DFT results

- CaAg4Sb2 [R-3m]: DFT (PBEsol) incompressibility 65 GPa
- Zr3Mo2Ti3C8 [P3m1]: PET-OMAD-S (machine-learned potential) incompressibility 166 GPa
- Al2Ga3P4Sb [R3m]: DFT (PBEsol) incompressibility 75 GPa
- ordered Hg0.25Zn0.75Te [P3m1]: PET-OMAD-S (machine-learned potential) incompressibility 46 GPa
- GaPO4 [C2221]: PET-OMAD-S (machine-learned potential) incompressibility 17 GPa
- Ga5InSb6 [R3]: DFT (PBEsol) incompressibility 49 GPa
- RbK3Cl4F4 [Amm2]: HSE03 incompressibility 20 GPa
- Cu2YP2 [P-3m1]: DFT (PBEsol) incompressibility 117 GPa
- NbMo [Cmmm]: DFT (PBEsol) incompressibility 232 GPa
- Ce2Co2Si5Ge [Amm2]: DFT (PBEsol) incompressibility 131 GPa
- NiV3Ti2 [R-3m]: DFT (PBEsol) incompressibility 175 GPa
- CdInPSe [R3m]: GAM incompressibility 46 GPa
- W6TaTi [Amm2]: SevenNet-0 (machine-learned potential) incompressibility 261 GPa
- Hg3MgS3Te [Pmn21]: PET-OMat-S+D3(BJ) (machine-learned potential) incompressibility 51 GPa
- PNbO4 [I41/a]: SevenNet-0 (machine-learned potential) incompressibility 110 GPa
- ordered Zr2In0.5Ga0.5 [I422]: PET-OMAD-S (machine-learned potential) incompressibility 100 GPa
- PbHg2TeSSe [P21]: DFT (PBEsol) incompressibility 26 GPa
- Ta2Y2La3O12 [Cm]: SevenNet-l3i5 (machine-learned potential) incompressibility 139 GPa
- Sn2PbCdTe4 [P2/m]: PET-OMAD-S (machine-learned potential) incompressibility 43 GPa
- ScK2SbTe2S2 [P2/m]: DFT (PBEsol) incompressibility 35 GPa
- Au3HfS4 [P-43m]: HSE06 hybrid DFT incompressibility 28 GPa
- MgRb2GeO4 [I-4]: SevenNet-l3i5 (machine-learned potential) incompressibility 54 GPa
- Co3Fe2Mn [P2/m]: MEAM (force field) incompressibility 201 GPa
- WGaO4F [P4/nmm]: PET-OMat-S (machine-learned potential) incompressibility 78 GPa